First-principles data

monoclinic (P21/c) ZrO2 with N on 1.56% of the anion sites and F on 1.56% of the anion sites, stress-free, Zr32O62NF cell
functional: HSE06 on r2SCAN+rVV10 geometries
remark: not checked against measurements
highest filled level relative to the polar Pca21 phase's (aligned at the anions): 0.00 eV
lowest empty level relative to the polar Pca21 phase's (aligned at the anions): -0.27 eV

Zr$_2$Al$_2$O$_7$ glass, one Kr atom, at the limiting aperture of a single model cell, centered 0.89 Å from the closest atom of the undeformed glass, with a nearest contact of 2.59 Å from diffusant Kr to network O
functional: r2SCAN+rVV10
remark: not checked against measurements; a learned potential made the glass; bonds of the glass change; the gas only turns or shifts at the saddle; a lower path may be missing
barrier to permeation (highest point of the easiest path through the glass, relative to the free gas): 6.28 eV
barrier to diffusion (highest point of the easiest path through the glass, relative to the lowest site): 2.52 eV
zero-point correction to the barrier to permeation: 0.02 eV

Ti(N(CH$_3$)$_2$)Cl$_2$(ad) → TiCl$_2$(ad) + N(CH$_3$)$_2$(ad) on Ti$_5$Si$_3$(0001) (Si/Ti termination)
functional: harmonic transition-state theory on RPBE//rev-vdW-DF2
remark: the program warned about an electronic state
log10 of the forward rate constant in s⁻¹ (200 °C): 6.9
log10 of the forward rate constant in s⁻¹ (300 °C): 7.9
log10 of the forward rate constant in s⁻¹ (400 °C): 8.6
log10 of the backward rate constant in s⁻¹ (300 °C, per site at unit coverages): 10.2

gas-phase conversion of In(CH$_3$)$_3$ to In(CH$_3$S)(CH$_3$)$_2$ via protonolysis by CH$_3$SH with release of CH$_4$
functional: transition-state theory with Eckart tunneling on r2SCAN-D4//ωB97X-D3(BJ)
remark: the same calculation in ωB97M-V missed its lab check on rates
log10 of the rate constant in cm³ molecule⁻¹ s⁻¹ (100 °C, high-pressure limit): -16.9
log10 of the rate constant in cm³ molecule⁻¹ s⁻¹ (200 °C, high-pressure limit): -16.5
log10 of the rate constant in cm³ molecule⁻¹ s⁻¹ (300 °C, high-pressure limit): -16.1
log10 of the rate constant in cm³ molecule⁻¹ s⁻¹ (400 °C, high-pressure limit): -15.9

a free-standing (100) film of 6 cation layers cut from cubic (fluorite, Fm-3m) CeO2, with 3 HF taken up on each face per 29 Å² cell
functional: r2SCAN+rVV10
remark: the same calculation in HSE06 missed its lab check; some molecules are loosely bound and turn easily; sensitive to the arrangement of H; the k-mesh can miss a band edge
ionisation energy (from the bulk band edge, mean of both faces): 7.69 eV

otherwise clean Ge(001)-(2×1) surface, reaction SiH2Cl* → SiH2* + Cl* (decomposition of an adsorbed fragment; the group's Cl moves to a surface Ge atom that is three or more bonds from its site, and its Si atom bonds to a surface Ge atom that is two bonds from its site) at the two atoms of one dimer (Ge-SiH2Cl and Ge-Cl), 2.56 nm² simulation cell
functional: transition-state theory on HSE06-D3(BJ)//r2SCAN+rVV10
remark: r2SCAN+rVV10 missed its lab check on barriers; a higher saddle may lie on the way; a state with two lone dangling bonds may have a lower, spin-polarized form; other bonds change too; the reference surface relaxed to a lower form
log10 of the rate constant of crossing the barrier in s⁻¹ (300 °C): -1.4
log10 of the rate constant of crossing the barrier in s⁻¹ (400 °C): 0.6
log10 of the rate constant of crossing the barrier in s⁻¹ (500 °C): 2.1

Si–Si bond of the Si cluster SiH(SiH$_3$)F–SiH$_3$ oxidized by aqueous H$_2$O$_2$ in the presence of F⁻, stepwise oxidation mechanism, with 3 additional explicit waters, etchant as a preformed complex at 1 M
functional: B3LYP-D4/C-PCM
remark: this method missed its lab check
Gibbs energy rise at 25 °C (between the two points that set ωB97M-V's barrier): 32.5 kJ/mol

H-covered AlN(000$\bar{1}$), reaction GaCl3(g) + H* → GaCl2* + HCl(g) (exchange with a surface group; the molecule's Cl atom bonds to the surface group's H atom, and the rest of the molecule stays on the surface) at a surface N atom, H on three of every four top atoms, 1.00 nm² cell
functional: r2SCAN+rVV10
remark: its k-points omit Γ, so the gap may be too wide
calculated gap of the thin slab with its surface states (before the step): 3.59 eV
calculated gap of the thin slab with its surface states (after the step, with any gaseous product gone): 3.87 eV

monoclinic Ga$_2$O$_3$, Ti$_\text{Ga}$–Be$_\text{Ga}$ pair, lowest-energy structure taken separately for each charge
functional: HSE06 hybrid DFT
remark: the supercell may bias an open shell's anisotropy; not checked against measurements
change in formation energy at a hydrostatic volume change of -1.5% (charge +1, Fermi level at the valence band top): -97 meV
change in formation energy at a hydrostatic volume change of +1.5% (charge +1, Fermi level at the valence band top): 90 meV
change in formation energy at -2% biaxial strain in the (001) plane (charge +1, Fermi level at the valence band top): -263 meV
change in formation energy at +2% biaxial strain in the (001) plane (charge +1, Fermi level at the valence band top): 337 meV
change in formation energy at -1% strain under uniaxial stress along [100] (charge +1, Fermi level at the valence band top): -37 meV
change in formation energy at +1% strain under uniaxial stress along [100] (charge +1, Fermi level at the valence band top): 40 meV

Al substituting for Ta at the (10-12) twin boundary in WC-type TaN, one solute atom per 0.69 nm²
functional: r2SCAN meta-GGA
remark: not checked against measurements
segregation energy from a substitutional site in bulk TaN (negative if bound) (most stable site): -1.41 eV

bare hexagonal La2O3(0001), reaction La* + 3 HCl(g) + PMe3(g) → La vacancy holding 3 H + LaCl3(PMe3)(g) at a top La atom (originally bonded to 6 O), 1.20 nm² cell
functional: HSE06-D3(BJ)//r2SCAN+rVV10
remark: not checked against measurements
overall reaction energy per atom removed: -2.31 eV

wurtzite-structure AlN containing 12.5 at.% gallium and 12.5 at.% gadolinium relative to total cations, 0 GPa, one Al$_{36}$Ga$_6$Gd$_6$N$_{48}$ quasirandom supercell, lowest of the unconstrained ferroelectric switching paths found, 48 formula units
functional: r2SCAN+rVV10
remark: 4f levels left out
volume per cation site (at the transition state): 23.23 Å³
c/a ratio (at the transition state): 1.623
calculated band gap (at the transition state): 3.16 eV

NbF$_4$I···HI precursor complex on the gas-phase protolysis pathway to NbF$_3$I$_2$ + HF, S = 0
functional: PBE0-D3(BJ)//ωB97X-D3(BJ)
remark: not checked against measurements
enthalpy at 298 K relative to the separated reactants: -16.6 kJ/mol

reaction Ru(chd)(CO)3* → Ru(cyclo[CH2CHCHCHCHCH])(CO)3* + H* on Ru(10-15) precovered with 5.9 O per nm², 1.69 nm² cell, chd: 1,3-cyclohexadiene
functional: optB88-vdW//rev-vdW-DF2
remark: the same calculation in rev-vdW-DF2 missed its lab check on clean surfaces' barriers; the layer rearranges into a higher form than its reference, and a lower one may exist; the search may have missed a lower arrangement of the layer
energy of the transition state relative to the gas-phase reactant: -1.20 eV

InAl7N8 [Cm], Sr on In's site, an ordered alloy
functional: r2SCAN meta-GGA
distance from the Sr atom to its nearest neighbour, N (charge +1): 2.26 Å
displacement of the Sr atom from the lattice site (charge +1): 0.17 Å
distance from the Sr atom to its nearest neighbour, N (charge 0): 2.25 Å
displacement of the Sr atom from the lattice site (charge 0): 0.18 Å
distance from the Sr atom to its nearest neighbour, N (charge -1): 2.27 Å
displacement of the Sr atom from the lattice site (charge -1): 0.05 Å

tungstenite (WS$_2$) [No. 194], Ta$_\text{W}$–Cl$_\text{S}$ pair, 2H polytype, at the measured lattice, charge 0, atom: Ta with 5 S at 2.42 to 2.43 Å and 1 Cl at 2.50 Å, part of the defect
functional: PBEsol ΔSCF on r2SCAN geometries
remark: such values missed their lab check, which had only other elements; the frozen core may make Ta's shifts 10 to 20% too large
core-level Ta 4f binding-energy shift (relative to Ta on W's site at charge -1): 0.70 eV